Simulation summary

Calculations on a rutile cell of 8 TiO2 formula units in which 1 La and 1 V occupy Ti sites (most stable of the configurations considered, sp. gr. P1, a ≤ b (ideal rutile axes), single domain at 0 K, cell fixed at its stress-free shape and volume) with LDA (remark: the same calculation in r2SCAN+rVV10 missed its lab check; the rutile cell is partly reconstructed; the cell is polar, so this may be a frozen ferroelectric's response; undoped rutile TiO2 comes out much too soft) yield a lowest principal static permittivity of 17.6, a middle principal static permittivity of 41.4 and a highest principal static permittivity of 45.8.